Computed values

OFR2 run on TaNbMo3 in R3m, No. 160 finished: cell volume per atom = 16.3 Å³ per atom